Simulation summary

| crystal | space group | case | method | remark | result |
|---|---|---|---|---|---|
| ordered Ga0.6Al0.4P0.2As0.8 | Cm | - | GGA-PBEsol | - | min. optical phonon freq. at Γ (imag. as negative) 67.59 cm-1 |
| Ni2Cu7 | P-62m | - | PBEsol+DMFT | - | highest long-lived on-site d-electron moment in the paramagnetic (PM) phase 0.220 Bohr magnetons; largest instantaneous d-electron local moment 0.981 Bohr magnetons |
| ZrTaIr2 | P4/mmm | - | HSE12s | - | DOS within ~0.4 eV of E_F 0.559 states/eV per atom |
| MnGeCl4 | C2/m | 2D sheet, thickness 1 layer | rVV10 | - | cleavage energy E_cl 0.24 J/m^2 |
| Mn2NbHf (110) | Fm-3m | 4.3 Å thick layer | GGA-PBEsol | - | DOS within ~0.2 eV of E_F 1.219 states/eV per atom; degree of spin polarisation around E_F -27.28 %; highest spin moment of any atom 1.821 Bohr magnetons |
| Au3Ag | P-6m2 | (11-20) surface, 7.1 Å film | GGA-PBEsol | - | work function 4.97 eV |
| InPt7 | Fm-3m | tin incorporated on the indium sublattice, substitution level 1/4 | optPBE-vdW | - | DOS within ~0.4 eV of E_F 1.093 states/eV per atom |
| ordered Hg0.75Zn0.25Te | I-42m | - | Stillinger-Weber (force field) | - | min. optical phonon freq. at Γ (imag. as negative) 56.49 cm-1 |
| ordered PtSe1.25S0.25Te0.5 | P1 | - | optB88-vdW | doubtful: it includes the strain energy of another functional's geometry | alloy formation enthalpy from the Cm parent compounds Pt2Se3Te and Pt2S3Te 4.825 meV/atom |
| MgTi2Rh3 | P4/mmm | Ni substituting for Rh (next to 4 Mg, 6 Rh and 4 Ti), 1 in 12 | OFR2 | - | DOS within ~0.4 eV of E_F 0.817 states/eV per atom |
| Sn5CdSe6 (010) | C2/m | 12.5 Å thick layer | GGA-PBEsol | - | calculated minimum direct band gap 0.670 eV |
| Ni2YMgSi2 (11-20) | P-3m1 | 6.0 Å thick layer | r2SCAN meta-GGA | - | surface energy σ 1.61 J/m^2 |
| Sr2MgBi2 | Cmc21 | (100) surface, 9.7 Å film | TM | - | calculated minimum direct band gap 0.419 eV |
| Ti5Sn3 | P63/mcm | Sb substituting for Sn, 1 in 12 | r2SCAN meta-GGA | - | DOS within ~0.4 eV of E_F 0.845 states/eV per atom |
| Hf4Cu4Ge2Si2BiSb3 | Fmm2 | - | PET-OMat-S (machine-learned potential) | - | arithmetic mean of the Voigt and Reuss shear moduli 36.72 GPa; Young's modulus E in the Hill approximation 97.97 GPa; ω_max(Γ) of the simulation cell 281.9 cm-1; alloy formation enthalpy from the P-4m2 parent compounds Hf2Cu2GeSiSb2 and Hf2Cu2GeSiBi2 2.016 meV/atom; Poisson's ratio (Voigt–Reuss–Hill average) 0.334; aggregate compressional wave velocity V_P 3.903 km s⁻¹ |
| Al4AuPt3Y2 | P-4m2 | - | GGA-PBEsol | - | DOS within ~0.4 eV of E_F 0.593 states/eV per atom |
| ReTe2 | Pa-3 | (001) surface, 9.8 Å film | r2SCAN meta-GGA | - | surface energy σ 0.61 J/m^2 |
| Mg3HfNi4 | P4/mmm | (110) surface, 6.5 Å film | GGA-PBEsol | doubtful | DOS within ~0.2 eV of E_F 0.511 states/eV per atom |
| ordered ZnS0.625Te0.375 | Cm | neutral missing sulfur atom (site 4 of 5), 32-atom simulation cell | HSE06 hybrid DFT | - | calculated largest energy gap near the Fermi level 1.765 eV; calculated occupied-unoccupied gap 1.765 eV |
| Sn5Se6 | C2/m | indium incorporated on the tin sublattice (site 3 of 3), dopant: In, 5% | LAK | - | DOS within ~0.4 eV of E_F 0.348 states/eV per atom |
| Ga5Mn6 | P6_3/mmc | germanium incorporated on the gallium sublattice (next to 9 Mn), substitution level 1/20 | GGA-PBEsol | - | DOS within ~0.4 eV of E_F 0.728 states/eV per atom; degree of spin polarisation around E_F 19.01 %; net spin magnetization integrated over the cell 46.87 Bohr magnetons; highest spin moment of any atom 2.365 Bohr magnetons |
| NiVLaP2 | I-4m2 | - | PBEsol+DMFT | - | highest long-lived on-site d-electron moment in the paramagnetic (PM) phase 0.790 Bohr magnetons; largest instantaneous d-electron local moment 1.996 Bohr magnetons |
| Sc2TeSeCl2 | C2/c | - | CAM-B3LYP | doubtful: it includes the strain energy of another functional's geometry | alloy formation enthalpy from the Pmmn parent compounds ScSeCl and ScTeCl 8.930 meV/atom |
| germanium nitride | I4_1/amd | - | HSE06 hybrid DFT | - | calculated largest energy gap near the Fermi level 3.454 eV; calculated occupied-unoccupied gap 3.454 eV |
| Ni2HfSi2 (100) | P4/nmm | 3.7 Å thick layer | vdW-DF2 | - | calculated E_gap 0.00 eV |
| NiSeS5F2 | P1 | - | BEEF-vdW | - | average electron effective mass 1.31 mₑ |
| plutonium(III) oxysulfide | P-3m1 | phosphorus incorporated on the sulfur sublattice, substitution level 1/6 | GGA-PBEsol | - | net spin magnetization integrated over the cell 59 Bohr magnetons; highest spin moment of any atom 4.181 Bohr magnetons |
| Zr3Au3Cu2 | P-62m | Nb substituting for Zr, 1 in 9 | r2SCAN meta-GGA | - | substitution energy 1.16 eV |
| Y4ZnAl3 | P4/mmm | - | DFT-LDA | - | DOS within ~0.4 eV of E_F 0.512 states/eV per atom |
| Co3Ni4 | I4/mmm | - | r2SCAN+rVV10 | - | DOS within ~0.4 eV of E_F 0.939 states/eV per atom; degree of spin polarisation around E_F -71.91 %; highest spin moment of any atom 1.981 Bohr magnetons |
| Sn6GaBa2 (110) | Fm-3m | 14.4 Å thick layer | r2SCAN+SOC | doubtful: it includes the strain energy of another functional's geometry | surface energy σ 0.36 J/m^2 |
| BaO3 | Aea2 | phosphorus incorporated on the oxygen sublattice (5-fold site), dopant: P, 8.33% | TASK | - | net spin magnetization integrated over the cell 1 Bohr magnetons; highest spin moment of any atom 0.251 Bohr magnetons |